We ran HSE06-D3(BJ)//r²SCAN+rVV10 with a CCSD(T) cluster correction on the reaction B(CH3)3(g) → B(CH3)2* + CH3* (dissociative adsorption) at two bonded surface atoms (bare Si and bare Si) on H/Si(110) surface, H-covered everywhere but the reaction site (1.25 nm² cell) (remark: not checked against measurements) and found that its adsorption energy of the reactant before it reacts (negative values mean binding) is -0.36 eV and its E<sub>rxn</sub> (product vs. separated reactants) is -2.02 eV. When a surface Hf atom (bonded to 6 O and H; 1.1 Å below the adsorbate-free surface's top heavy atom) beside intact adsorbed B2H6 on HfO<sub>2</sub>(-111) (monoclinic, clean surface) (coverage 0.76 per nm²) is calculated with PBEsol ΔSCF on r²SCAN+rVV10 geometries (remark: its lab check passed, but had no case like this; at best metastable, as a reacted form is lower; less sure for a transition metal in a compound), the E<sub>B</sub>(Hf 4f7/2) − E<sub>B</sub>(substrate Hf 4f7/2) is 0.20 eV. When single K atom on freestanding pristine monolayer 1T-PtS<sub>2</sub> (where it lands, in a periodic sheet of 48 atoms) is calculated with HSE06+rVV10 on r²SCAN+rVV10 geometries (remark: the spin state depends on the k-mesh), the E<sub>HOMO</sub> vs. vacuum level on the side with the atom is -3.66 eV and the energy of the lowest unoccupied state referenced to the atom-side vacuum level is -3.02 eV. We ran HSE06 on r²SCAN geometries on a Ga atom (with a share of the trapped electrons; neighbours O at 1.86, 1.87 and 1.91 Å; nearest metal In at 2.64 Å; 2.85 Å from the defect) at interstitial H (charge -1; as a hydroxyl; nearest metals Zn at 2.7 Å, In at 2.8 Å, Ga at 2.8 Å, In at 3.0 Å and Zn at 3.1 Å) in InGaZnO<sub>4</sub> in a low-density amorphous state at 5.24 g/cm³ (remark: such values missed their lab check; a learned potential made the glass; metals trap two of the electrons, and in HSE06 such forms are almost never as stable as charge +1; includes a lasting rearrangement of the glass; the sign means little, as η is near 1) and found that its ⁷¹Ga quadrupole coupling C_Q (eQV_zz/h) is 16.6 MHz and its quadrupolar asymmetry is 0.90. We ran detailed balance with unit sticking on optB88-vdW//rev-vdW-DF2 on Al(CH3)Cl2 adsorbed on Ru(0001) (remark: the same calculation in rev-vdW-DF2 missed its lab check on binding energies; a bond is so stretched that an adsorbate may be little more than its pieces; some starts fell apart, so it may be short-lived) and found that its log10 of the thermal desorption rate constant k<sub>des</sub> in s⁻¹ at 200 °C is -7.1, its log10 of the thermal desorption rate constant k<sub>des</sub> in s⁻¹ at 300 °C is -3.0 and its log10 of the thermal desorption rate constant k<sub>des</sub> in s⁻¹ at 400 °C is -0.1. We ran PBE0-D3(BJ)//ωB97X-D3(BJ) on the gas-phase dissociative ionization e⁻ + BF3(thf) → BF2(thf) + F⁺ + 2 e⁻ (thf: tetrahydrofuran) (remark: not checked against measurements) and found that its 0 K thermochemical limit for the reaction is 24.65 eV. We ran r²SCAN+rVV10 on the reaction SiH2Cl* → SiH2* + Cl* (further dissociation; following SiH2Cl2 → SiH2Cl* + Cl*; the grafted Si is bonded to three Cu of the surface) on clean Cu(111) (0.88 nm² cell) (remark: not checked against measurements) and found that its activation barrier is 0.29 eV and its activation energy for the back reaction is 0.29 eV. We ran r2SCAN meta-GGA on the bcc-Mo asymmetric 52.2° Σ75 (3 -4 0)/(2 -11 10) grain boundary with S impurities (lowest arrangement found, 2.69 solute atoms per nm²) and found that its shortest S-Mo contact is 2.31 Å, its mean Bader charge Q<sub>B</sub> per S impurity atom is -1.23 e and its avg. Voronoi volume (S solutes) is 13.5 Å3.